Task: estimate the r2SCAN result for LaWN3 (lanthanum tungsten nitride) in C2/c, No. 15.
Answer: crystal density 7.31 g/cm3, energy above the convex hull of competing phases 34 meV/atom and cohesion energy 6.44 eV/atom